Computed values

BiGeSbTe4, freestanding sheet, +4% in-plane uniaxial strain perpendicular to the shortest lattice vector, other dimensions fixed
functional: PBE
hole mass (harmonic mean over directions): 0.542 m_e
energy relative to the unstrained cell: 8.939 meV/atom
uniaxial stress, positive in tension: 3.123 N/m